Calculated properties

Crystal; Case; Functional; Remark; Impurity-induced excess boundary resistance (resistance × area) [fΩ m²]; Resistance-area product [fΩ m²]; Electron reflection coefficient R (mean) [%]; Landauer conductance per unit area [×10¹⁵ S/m²]
Mn solute at the bcc Mo Σ3 (110) twist boundary; substitutional (Mo replaced), solute loading 1.19 atoms per nm²; r2SCAN + Landauer transport; "this method missed its lab check on pure metals' clean boundaries; the functionals differ widely on the added resistance; what a magnetic solute adds depends strongly on the functional; the functionals differ on the solute's moment; may not be converged"; 0.084; 0.844; 49.4; 0.5854
Ag solute at the (112̄2)[11̄00] STGB in hcp Ru; substitutional (Ru replaced), solute loading 4.23 atoms per nm²; PBEsol + Landauer transport; "the same calculation in r2SCAN missed its lab check on pure metals' clean boundaries; may not be converged"; 0.217; 0.611; 50.5; 0.8271
Ti solute at the Σ5 (310)[001] STGB in bcc W; substitutional (W replaced), solute loading 3.15 atoms per nm²; r2SCAN + Landauer transport; "this method missed its lab check on pure metals' clean boundaries; the solute hardly binds there; the solute's site lies off the boundary plane; may not be converged"; 0.14; 1.27; 52.5; 0.4132